First-principles data

ordered Si1.5Ge0.5C [C222_1], (110) facet, film thickness 4.5 Å by PBE => ionization energy 4.05 eV
In3As2Sb [P3m1], (11-20) facet, film thickness 4.4 Å by LDA => ionization energy 5.11 eV
SiSn [Cm], (010) surface, 8.4 Å film, hydrogen-capped by PBEsol => ionization energy 4.55 eV
Ga4PAsSb2 [Cm], (010) facet, film thickness 10.3 Å by PBEsol => ionization energy 4.79 eV
BiSbSeTe2 [Pm], isolated sheet, thickness of 2 layers by r2SCAN+D3(BJ) (remark: doubtful) => ionization energy 4.90 eV
2H-WSSe, isolated sheet, thickness of 3 layers by r2SCAN (remark: doubtful) => ionization energy 3.82 eV
wurtzite HgS [P63mc], (10-10) surface, 10.8 Å film by r2SCAN => ionization energy 5.75 eV; vs expt.: HgS (phase not stated): ionisation energy = 5.9 eV (photoelectric threshold)
corundum-type diindium trioxide, (0001) facet, film thickness 4.9 Å by PBEsol => ionization energy 5.69 eV; vs expt.: In2O3 (Ia-3): ionisation energy = 8.15 eV
TiZr2S6, sheet by rev-vdW-DF2 => ionization energy 6.30 eV
AlGaAsSb [P3m1], (11-20) facet, film thickness 8.4 Å by WC => ionization energy 4.97 eV
Bi3Sb3Se4Te5, sheet by optB86b-vdW (remark: doubtful) => ionization energy 5.25 eV
MgZnO2 [R-3m], (11-20) surface, 4.5 Å film by PBE => ionization energy 3.94 eV
Te5Se [P2], (100) facet, film thickness 17.4 Å by PBEsol+D3(BJ) => ionization energy 4.93 eV
cubic barium difluoride [Fm-3m], (111) facet, film thickness 7.2 Å by LDA => ionization energy 7.54 eV
NbNaSeS [P-6m2], (11-20) facet, film thickness 8.5 Å by PBE => ionization energy 3.41 eV
cubic aluminium nitride [F-43m], (110) facet, film thickness 4.7 Å by PBEsol => ionization energy 5.23 eV; vs expt.: AlN (P63mc): ionisation energy = 9.5 eV (air-exposed epitaxial film, unchanged after sputter and anneal, synchrotron ARUPS)
SnRbCsF6 [P3m1], (11-20) facet, film thickness 9.3 Å by HSE06 => ionization energy 9.83 eV
ordered Ga0.25Al0.75N [P3m1], (11-20) facet, film thickness 4.7 Å by PBE+D4 => ionization energy 5.45 eV
B3NP2 [Imm2], (100) surface, 9.0 Å film by r2SCAN => ionization energy 5.86 eV
rutile tin(IV) oxide, (100) facet, film thickness 7.2 Å by PBEsol => ionization energy 8.00 eV; vs expt.: SnO2 (P42/mnm): ionisation energy = 7.9 eV (valence band maximum relative to vacuum)
Ga2In3P2As3 [R3m], (11-20) facet, film thickness 6.2 Å by r2SCAN => ionization energy 5.31 eV
aluminum orthotantalate [Pbcn], (010) facet, film thickness 11.3 Å by PBE0@PBE => ionization energy 8.72 eV
hafnium(IV) oxide, (001) slab, roughly 10 angstroms thick by PBE => ionization energy 5.84 eV
zinc-blende carborundum, (110) facet, film thickness: 9.3 Å, termination: H by PBE+D3(BJ) => ionization energy 5.09 eV
Cd2BeMg2Te5 [R3m], (11-20) facet, film thickness 4.5 Å by r2SCAN+rVV10 => ionization energy 6.02 eV
boron nitride [P-6m2], isolated sheet, thickness of 3 layers by PBEsol => ionization energy 5.85 eV
cubic potassium tetrahydridoborate [F-43m], (110) facet, film thickness 9.5 Å by RPBE+D3 => ionization energy 6.45 eV
Al2GeSiO7 [Cm], (010) facet, film thickness 3.9 Å by HSE06@PBE => ionization energy 7.10 eV
BAlAsBi [R3m], (11-20) facet, film thickness 7.9 Å by PBEsol => ionization energy 4.69 eV
rhombohedral SbI3 [R-3], sheet, 2 layers by PBE+D3(BJ) => ionization energy 6.02 eV
cadmium(II) selenide [P6_3/mmc], (11-20) facet, film thickness 10.2 Å by r2SCAN => ionization energy 5.85 eV; vs expt.: CdSe (phase not stated): ionisation energy = 6.62 eV (photothreshold)
lithium tetrathiophosphate [I-42m], (100) facet, film thickness 8.3 Å by PBE0@PBE => ionization energy 6.86 eV